Simulation summary

Calculations on Co2NiAg [No. 156] with DFT (PBEsol) yield an electronic DOS in a window of about ±0.2 eV centered on the Fermi energy of 1.077 states/eV per atom, a spin polarization near the Fermi level of -69.40 % and a maximum spin magnetic moment on a single atom of 1.674 μ_B.
Calculations on ordered Zr0.5Hf0.5S2 [No. 166] (on the lattice of ZrTiS4) with r2SCAN meta-GGA yield an electronic DOS in a window of about ±0.2 eV centered on the Fermi energy of 0.104 states/eV per atom.